Calculated properties

DFT-PBE predicts that La3Co4Si4 [Immm] has a net moment of 0.0 μB/atom.

DFT-PBEsol predicts that Cu2FeSnS4 [Fmm2] (+0.5% uniaxial strain along [100]) has a largest spin moment on one atom of 2.984 μB, an energy relative to the unstrained cell of 0.108 meV/atom and a uniaxial stress, positive in tension of 0.413 GPa.

DFT (LDA) predicts that ScAl3O6 [No. 146] (+3.6% uniaxial strain along [0001]) has a calculated smallest direct gap of 5.244 eV.

DFT-PBE gives Ti6GaPb [No. 187] a lattice constant a of 5.850 Å, a lattice constant c of 4.737 Å, a density of 6.673 g/cm³, a mean distance to the nearest neighbour of 2.888 Å, a shortest distance from Ga to its first shell of neighbours of 2.899 Å and a longest distance from Ga to its first shell of neighbours of 2.925 Å.

PBE+D3(BJ) predicts that WTaSeTe3 [No. 156] has a calculated band gap of 0.0 eV.

MACE-MPA-0 (machine-learned potential) gives Mg4CdPdAs4 [Pm] a lowest optical phonon at the zone centre (negative if imaginary) of 36.65 cm⁻¹.

HSE06@PBE gives GaAl3B2N6 [No. 156] (at 4 GPa) a calculated smallest direct gap of 5.141 eV.

DFT-PBEsol predicts that La2ScInO6 [P21/c] (+1.2% biaxial strain in the (001) plane) has a longest distance from In to its first shell of neighbours of 2.201 Å and a strain normal to the (001) plane of -1.121 %.

DFT-PBE gives CaCdCo4O8 [No. 216] (at 5 GPa) a volume of 11 Å³/atom.

DFT (LDA) gives BiSb3Te6 [No. 160] (-1% biaxial strain in the (0001) plane) a volume of 31 Å³/atom.

DFT-PBEsol gives a nanosheet of ordered W0.5Mo0.5Se2 (+3.6% uniaxial strain in its plane, at right angles to a shortest lattice vector) an energy relative to the unstrained cell of 13.32 meV/atom and a uniaxial stress, positive in tension of 3.838 N/m.

r²SCAN+rVV10 predicts that ordered GaTe0.5S0.5 [No. 187] (+1.5% biaxial strain in the (0001) plane) has a lowest optical phonon at the zone centre (negative if imaginary) of 17.65 cm⁻¹.